First-principles data

rhombohedral BiSb3Te6 in R3m was studied in r2SCAN+rVV10, where its Te 5s orbital occupancy per atom equals 1.9, its band center ε_5s − E_VBM of occupied Te states equals -11.25 eV, its Te 5p orbital occupancy per atom equals 4.3 and its band center ε_5p − E_VBM of occupied Te states equals -2.74 eV.
tetragonal ZrMg2S4 in P4_122 was studied in r2SCAN, where its Zr 4d orbital occupancy per atom equals 2.5, its S 3p orbital occupancy per atom equals 5.1 and its band center ε_3p − E_VBM of occupied S states equals -1.87 eV.
Within r2SCAN+U, rhombohedral ScNi2SbO6 in R3 is found to have a Sb 5p orbital occupancy per atom of 1.0, a band center ε_5p − E_VBM of occupied Sb states of -5.07 eV, an O 2p orbital occupancy per atom of 5.1 and a band center ε_2p − E_VBM of occupied O states of -2.87 eV.
Within r2SCAN+rVV10, triclinic C9H8N2O6 in P-1 is found to have a N 2p orbital occupancy per atom of 2.7 and a band center ε_2p − E_VBM of occupied N states of -7.00 eV.
monoclinic SnRb3S3 in C2/m was studied in r2SCAN+rVV10, where its Rb 4p orbital occupancy per atom equals 6.0, its band center ε_4p − E_VBM of occupied Rb states equals -10.71 eV, its Sn 5s orbital occupancy per atom equals 1.2, its band center ε_5s − E_VBM of occupied Sn states equals -7.69 eV, its Sn 5p orbital occupancy per atom equals 2.2 and its S 3p orbital occupancy per atom equals 5.0.
monoclinic MnZnBaF7 in P2_1/c was studied in r2SCAN+U, where its Ba 5p orbital occupancy per atom equals 6.0, its band center ε_5p − E_VBM of occupied Ba states equals -10.24 eV, its Zn 3d orbital occupancy per atom equals 10, its band center ε_3d − E_VBM of occupied Zn states equals -3.80 eV, its Mn 3d orbital occupancy per atom equals 4.8 and its band center ε_3d − E_VBM of occupied Mn states equals -3.70 eV.
Within r2SCAN, orthorhombic Al3FeY in Pnma is found to have an Y 4d orbital occupancy per atom of 2.2, an EF-referenced center of mass of the occupied Y 4d partial DOS of -2.00 eV, a Fe 3d orbital occupancy per atom of 7.0, an EF-referenced center of mass of the occupied Fe 3d partial DOS of -2.18 eV, an Al 3p orbital occupancy per atom of 2.2 and an EF-referenced center of mass of the occupied Al 3p partial DOS of -3.19 eV.
Within r2SCAN+rVV10, HfTa2Se6 in C2/m is found to have a Hf 5d orbital occupancy per atom of 2.8, a Ta 5d orbital occupancy per atom of 3.8, a Se 4p orbital occupancy per atom of 4.4 and an EF-referenced center of mass of the occupied Se 4p partial DOS of -3.57 eV.
Within r2SCAN, CaNbO3 in Pnma is found to have a Nb 4d orbital occupancy per atom of 3.0, an EF-referenced center of mass of the occupied Nb 4d partial DOS of -5.55 eV, an O 2p orbital occupancy per atom of 5.0 and an EF-referenced center of mass of the occupied O 2p partial DOS of -6.20 eV.
Within r2SCAN+U, Cr4OF11 in P-1 is found to have a Cr 3d orbital occupancy per atom of 3.8, a band center ε_3d − E_VBM of occupied Cr states of -2.77 eV, an O 2p orbital occupancy per atom of 4.6, a band center ε_2p − E_VBM of occupied O states of -3.31 eV, a F 2p orbital occupancy per atom of 5.6 and a band center ε_2p − E_VBM of occupied F states of -4.26 eV.
Within r2SCAN, tetragonal Ru2KP2 in I4/mmm is found to have a K 3p orbital occupancy per atom of 6.0, an EF-referenced center of mass of the occupied K 3p partial DOS of -14.55 eV, a Ru 4d orbital occupancy per atom of 7.5, an EF-referenced center of mass of the occupied Ru 4d partial DOS of -2.75 eV, a P 3p orbital occupancy per atom of 3.5 and an EF-referenced center of mass of the occupied P 3p partial DOS of -4.05 eV.
Within r2SCAN, tetragonal FeTi3As2 in P-4m2 is found to have an As 4p orbital occupancy per atom of 3.9 and an EF-referenced center of mass of the occupied As 4p partial DOS of -4.58 eV.
trigonal GaZn2Rh3 in P-3m1 was studied in r2SCAN, where its Ga 4p orbital occupancy per atom equals 2.3 and its EF-referenced center of mass of the occupied Ga 4p partial DOS equals -3.89 eV.
tetragonal AlIn2Hf5 in I4/mmm was studied in r2SCAN, where its Al 3p orbital occupancy per atom equals 2.4 and its EF-referenced center of mass of the occupied Al 3p partial DOS equals -2.63 eV.
trigonal Nb2ScBa3O9 in P-3m1 was studied in r2SCAN, where its Ba 5p orbital occupancy per atom equals 5.9, its EF-referenced center of mass of the occupied Ba 5p partial DOS equals -13.75 eV, its Sc 3d orbital occupancy per atom equals 1.3, its EF-referenced center of mass of the occupied Sc 3d partial DOS equals -5.44 eV, its Nb 4d orbital occupancy per atom equals 2.7 and its EF-referenced center of mass of the occupied Nb 4d partial DOS equals -6.12 eV.
Within r2SCAN+rVV10, orthorhombic AuBa2S in Pmmn is found to have a Ba 5p orbital occupancy per atom of 6.0, an EF-referenced center of mass of the occupied Ba 5p partial DOS of -14.24 eV, an Au 5d orbital occupancy per atom of 9.9, an EF-referenced center of mass of the occupied Au 5d partial DOS of -4.83 eV, a S 3p orbital occupancy per atom of 5.5 and an EF-referenced center of mass of the occupied S 3p partial DOS of -3.41 eV.